Simulation summary

- Cd4ZnO5 (R3m), (11-20) facet, 3.5-Å-thick slab: HSE06 hybrid DFT (remark: doubtful: it includes the strain energy of another functional's geometry) E_surf 0.54 J/m²
- NiCuAl (Cmcm), (010) surface, 17.6 Å film: HSEsol electronic DOS in a window of about ±0.2 eV centered on the Fermi energy 0.309 states/eV per atom